Computed values

gaseous SbCl3(py), name: trichloro(pyridine)antimony
functional: ωB97M-V//ωB97X-D3(BJ)
Sb 5p AO contribution to the excess-electron MO (fragmented anion): 75 %
Cl 3p AO contribution to the excess-electron MO (fragmented anion): 22 %
root-mean-square radius of the orbital occupied by the excess electron in the dissociated anion: 2.0 angstrom